DFT results

GaIn<sub>3</sub>P<sub>3</sub>As (#6); PBE; V/N: 26 Å³/atom